tetragonal LaSbTe (#129), +0.8% biaxial strain in the (110) plane
functional: PET-OMat-S (machine-learned potential)
strain energy per atom: 1.395 meV per atom
direction-averaged in-plane stress σip (positive for tension): 0.872 GPa